Calculated properties

With r2SCAN+rVV10, we obtain for TlSr₂YCl₈ (thallium strontium yttrium chloride) [P2/m] an electron effective mass of 8.20 m_e.